Calculated properties

orthorhombic LaAg3Au (space group Imm2, no. 44) was studied in r²SCAN (remark: doubtful: the cell and its end members may not have kept one structure), where its mixing energy relative to LaAu4 and LaAg4 in the I4/mmm structure equals -27.22 meV per atom.
Within PET-OMat-S (machine-learned potential), orthorhombic LaAg2Au2 (space group Immm, no. 71) (remark: doubtful: the cell and its end members may not have kept one structure) is found to have a mixing energy relative to LaAu4 and LaAg4 in the I4/mmm structure of -40.54 meV per atom.